First-principles data

According to PBE0, Ce substituting for Ta in Ta2O5 [Pmmn] (12.5% Ce) (remark: doubtful) has a net magnetic moment of the simulation cell (spin only) of 0.000 μ_B and a highest spin moment of any atom of 0.085 μ_B. According to HSE06, an AlGa2Co3(1 1 0) slab [P4/mmm, tetragonal] (4.0 Å thick film) has a total magnetic moment per atom of 0.84 μB per atom.